Calculated properties

fluorinated monoclinic ZrO$_{2}$(001) with 7.5 bridging F/nm², after adsorption of 1.9 HF/nm², surface area of 1.07 nm² per cell by r2SCAN+rVV10 (remark: from a provisional projection) => mean ICOHP of the intact back bonds to Zr before the modification (surface O bonded to 1 H of the added atoms) -6.77 eV, mean ICOHP of the intact back bonds to Zr after the modification (surface O bonded to 1 H of the added atoms) -4.42 eV